DFT results

Nb2LiO5 (Pmmn), (010) face, thickness t = 6.1 Å / DFT (r2SCAN) / surface energy 1.06 J/m2